Calculated properties

the Ge(GeH₃)(OH)F-GeH₃ + HF reaction in water (Ge-Ge cleavage, Ge cluster model) (3 additional explicit water molecules, 1 M etchant, associative mechanism) was studied in r2SCAN-D4/SMD//B3LYP-D4 (remark: this method missed its lab check; in ωB97M-V/SMD it lies below a neighboring minimum, so is no barrier from that side), where its Gibbs energy of the first transition state relative to the separated reactants (Ge-F forms and H transfer, 25 °C) equals 24.5 kJ/mol and its Gibbs energy of the third transition state relative to the separated reactants (H transfer, 25 °C) equals 113.4 kJ/mol.

Si–Si oxidation by ClO⁻(aq) in silicon modeled as the Si(SiH₃)₃-SiH₃ cluster (stepwise oxidative pathway, 1 M etchant, 3 added explicit waters) was studied in PBE0-D3(BJ)/SMD//B3LYP-D4 (remark: this method missed its lab check; no saddle was found, so a constrained structure stands in for it), where its Gibbs energy of the first transition state relative to the separated reactants (Si-O forms, 25 °C) equals 44.8 kJ/mol.

Within PBE0-D3(BJ)/SMD//B3LYP-D4, the aqueous cleavage of the Si-H bond of Si(OSiH3)(SiH3)2-H (a cluster model of silicon's native oxide) by F⁻ with NH4⁺ (associative reaction path, 1 M etchant as a preformed complex, 3 added explicit waters) (remark: this method missed its lab check; no saddle was found, so a constrained structure stands in for it) is found to have a Gibbs energy of the first transition state relative to the separated reactants (Si-F forms, 25 °C) of 57.8 kJ/mol.

the cleavage of the Zr–O bond by H₃PO₄ in water for the Zr(OH)₃-OZr(OH)₃ cluster model of ZrO₂ (with 1 additional explicit H₂O, etchant 1 mol/L, path beginning with the incoming ligand binding to the metal) was studied in PBE0-D3(BJ)/SMD//B3LYP-D4 (remark: this method missed its lab check; in ωB97M-V/SMD it lies below a neighboring minimum, so is no barrier from that side; includes the metal's uptake of water; the metal may hold too few waters; forms with a further bridge, which can be much lower, were left out), where its Gibbs energy of the first transition state relative to the separated reactants (Zr-O forms, 25 °C) equals -45.0 kJ/mol.

NH₂O⁻ attack on SiF₃-H in water leading to Si–H cleavage (3 additional explicit water molecules, 1 M etchant, associative mechanism) was studied in LC-ωPBE-D3(BJ)/SMD//B3LYP-D4 (remark: this method missed its lab check; no saddle was found, so a constrained structure stands in for it), where its Gibbs energy of the first transition state relative to the separated reactants (Si-O forms, 25 °C) equals 39.5 kJ/mol.

Within r2SCAN-D4/SMD//B3LYP-D4, Si-H scission by HF (aq., SiH(GeH₃)(OH)-H cluster for SiGe) (3 additional explicit water molecules, 1 M etchant, associative mechanism) (remark: this method missed its lab check; in ωB97M-V/SMD it lies below a neighboring minimum, so is no barrier from that side) is found to have a Gibbs energy of the first transition state relative to the separated reactants (Si-F forms and 2 H transfers, 25 °C) of 47.3 kJ/mol.

the In(OH)₂(H₂O)-PH₂ + Br₂ reaction in water (In–P bond oxidation, cluster model of InP) (stepwise oxidative pathway, 1 M etchant, 3 added explicit waters) was studied in r2SCAN-D4/SMD//B3LYP-D4 (remark: this method missed its lab check; no saddle was found, so a constrained structure stands in for it; includes the metal's uptake of water; the metal may hold too few waters), where its Gibbs energy of the first transition state relative to the separated reactants (P-Br forms and Br-Br breaks, 25 °C) equals 9.0 kJ/mol.

Within ωB97M-V/SMD//B3LYP-D4, the aqueous cleavage of the Si-O bond of SiF3-OSi(OH)F2 (a cluster model of SiO2) by water (helped by H3PO4) (3 further explicit waters, etchant at 1 mol/L, associative path) (remark: this method missed its lab check; no saddle was found, so a constrained structure stands in for it) is found to have a Gibbs energy of the first transition state relative to the separated reactants (Si-O forms, 25 °C) of 19.1 kJ/mol.